Calculated properties

MgZn3O4 in Cmcm | an optimally tuned hybrid (PBE-based, with a spin-orbit correction) | offset of the lowest direct gap above the band gap, calculated with the optimally tuned hybrid 0.00 eV
ZrGeO4 in #88 | an optimally tuned hybrid (PBE-based, with a spin-orbit correction) | offset of the lowest direct gap above the band gap, calculated with the optimally tuned hybrid 0.16 eV
YAgScGaO5 in #157 | an optimally tuned hybrid (PBE-based, with a spin-orbit correction) | offset of the lowest direct gap above the band gap, calculated with the optimally tuned hybrid 0.00 eV
Hg3BeS4 in #121 | an optimally tuned hybrid (PBE-based, with a spin-orbit correction) | offset of the lowest direct gap above the band gap, calculated with the optimally tuned hybrid 0.00 eV